DFT results

Pd₅La₂Si [I4mm] by r2SCAN → plasmonic figure of merit −ε′/ε″ at 633 nm 0.23, solar absorptance α_s (opaque) 44 %, luminous transmittance T_lum for a 10 nm thin film 33 %, spectral width of the indefinite-permittivity range 0.00 eV, mean ε2 over 800–2500 nm (interband only, no Drude term) 47
FeTiAs [P4/nmm] by r2SCAN → plasmonic figure of merit −ε′/ε″ at 633 nm 0.13, solar absorptance α_s (opaque) 41 %, luminous transmittance T_lum for a 10 nm thin film 24 %, spectral width of the indefinite-permittivity range 0.00 eV, mean ε2 over 800–2500 nm (interband only, no Drude term) 48
Ti₂ZrSe₆ [C2/m] by r2SCAN+rVV10 → plasmonic figure of merit −ε′/ε″ at 633 nm 0.15, solar absorptance α_s (opaque) 60 %, luminous transmittance T_lum for a 10 nm thin film 54 %, spectral width of the indefinite-permittivity range 0.00 eV, mean ε2 over 800–2500 nm (interband only, no Drude term) 9.5
Cs3Ag2PdCl9 [P-3m1] by r2SCAN+rVV10 → plasmonic figure of merit −ε′/ε″ at 633 nm 0.34, solar absorptance α_s (opaque) 63 %, luminous transmittance T_lum for a 10 nm thin film 79 %, spectral width of the indefinite-permittivity range 0.00 eV, mean ε2 over 800–2500 nm (interband only, no Drude term) 15
SnRaNa₂ [Pmmn] by r2SCAN → plasmonic figure of merit −ε′/ε″ at 633 nm 0.01, solar absorptance α_s (opaque) 51 %, luminous transmittance T_lum for a 10 nm thin film 29 %, spectral width of the indefinite-permittivity range 0.00 eV, mean ε2 over 800–2500 nm (interband only, no Drude term) 10
GaAgLa₄O [Cmcm] by r2SCAN → plasmonic figure of merit −ε′/ε″ at 633 nm 0.13, solar absorptance α_s (opaque) 44 %, luminous transmittance T_lum for a 10 nm thin film 30 %, spectral width of the indefinite-permittivity range 0.00 eV, mean ε2 over 800–2500 nm (interband only, no Drude term) 38
Sr2Pd2Ge [Fdd2] by r2SCAN → plasmonic figure of merit −ε′/ε″ at 633 nm 0.31, solar absorptance α_s (opaque) 46 %, luminous transmittance T_lum for a 10 nm thin film 36 %, spectral width of the indefinite-permittivity range 0.00 eV, mean ε2 over 800–2500 nm (interband only, no Drude term) 34
Sn₂BiAgSe₄ [P2/m] by r2SCAN+rVV10 → plasmonic figure of merit −ε′/ε″ at 633 nm 0.01, solar absorptance α_s (opaque) 42 %, luminous transmittance T_lum for a 10 nm thin film 18 %, spectral width of the indefinite-permittivity range 0.00 eV, mean ε2 over 800–2500 nm (interband only, no Drude term) 28